With r2SCAN+rVV10, we obtain for (CH4)(S8) in P2 a mean atomic volume of 20 Å³ per atom.

With r2SCAN+rVV10, we obtain for SrCd2Sb2 in P-3m1 a density ρ of 6.11 g/cm^3, an energy relative to the most stable decomposition products of -60 meV atom⁻¹ and a cohesive energy of the solid of 2.68 eV per atom.